First-principles data

Within HSE06, Ta₃Nb₈(001) surface [C2/m] (6.2 Å film) is found to have a density of states within about 0.2 eV of the Fermi level of 0.794 states/eV per atom.

Within r2SCAN, the Cd_Hg[0] defect in Cd₂HgSeTe₂ [Cm] (36-atom cell) is found to have a mean outward shift of the defect site's first shell of neighbours of -0.012 Å and a largest shift of a host atom of 0.022 Å.

InCu₃Ni₂Sn₂ [C2/m] was studied in PBEsol (remark: doubtful: the cells may differ in a second way, such as a distortion that only some of them made, so their differences needn't come from the stated change), where its density of states within about 0.4 eV of the Fermi level equals 0.336 states/eV per atom.

The Fe_Mn defect (site 1 of 2) in WMn₂ [P6₃/mmc] (1 in 24) was studied in HSE06 (remark: doubtful: the cells may differ in a second way, such as a distortion that only some of them made, so their differences needn't come from the stated change), where its density of states within about 0.4 eV of the Fermi level equals 0.785 states/eV per atom.

Within HSE06, LaMn2SiN [Cmcm] (remark: not the ground state) is found to have a density of states within about 0.4 eV of the Fermi level of 0.315 states/eV per atom, a spin polarisation near the Fermi level of -1.04 % and a largest spin moment on one atom of 3.042 μB.

Within PBEsol, the Zrᵢ[0] defect in Zr₂Mo₂C₃ [R3m] (28-atom cell) is found to have a density of states within about 0.4 eV of the Fermi level of 0.420 states/eV per atom.

The V_Bi[0] defect in BiSO [I4/mmm] (30-atom cell) was studied in r2SCAN (remark: doubtful), where its net spin moment of the cell equals 2.981 μB and its largest spin moment on one atom equals 0.212 μB.

Experiment gives undoped BAs (F-43m) a band gap of 1.8 eV (approximate value). The Cl_As defect in cubic BAs (1 in 27) was studied in M08-HX (remark: doubtful), where its calculated widest gap near the Fermi level equals 1.491 eV and its calculated gap between filled and empty levels equals 1.491 eV.

Within r2SCAN, InNiO₃ [Pnma] is found to have a calculated band gap of 0.00 eV.

Ba₂Zn [I4/mcm] was studied in optPBE-vdW, where its density of states within about 0.2 eV of the Fermi level equals 1.125 states/eV per atom.

Within PBEsol, Ti₃NbMn₄ [Pmmm] is found to have a formation energy of -0.27 eV/atom.

TiRu₃Al₂(101) surface [P4/mmm] (11.4 Å film) was studied in r2SCAN, where its calculated band gap equals 0.00 eV.